Computed values

* Lu3Sc3TaO12 (space group R3): HSE03 volume 12.1 Å³ per atom